Task: estimate the r2SCAN on HSE06 geometries result for the sulfur–vacancy complex (S_N–Vac_Al) in AlN (charge 0, spin 1, about Cs symmetry, nucleus: Al with 4 N at 1.88 to 1.89 Å, 1.89 Å from the atom with the most spin, mean of 2 alike) (remark: the isotropic part lacks core polarization).
Answer: isotropic ²⁷Al hyperfine coupling a -13.2 MHz and axial ²⁷Al hyperfine coupling b (A∥ = a + 2b) 0.54 MHz

Task: estimate the r2SCAN on HSE06 geometries result for the hafnium–silicon complex (Hf_Al–Si_Al) in theta-Al2O3 in C2/m, no. 12 (charge -1, spin 1/2, on the Al site with 4 O at a mean 1.77 Å and the Al site with 6 O at a mean 1.93 Å, about Cs symmetry, nucleus: Al with 6 O at 1.82 to 2.03 Å, 4.59 Å from the atom with the most spin) (remark: the isotropic part lacks core polarization).
Answer: isotropic ²⁷Al hyperfine coupling a 44.7 MHz and axial ²⁷Al hyperfine coupling b (A∥ = a + 2b) 1.98 MHz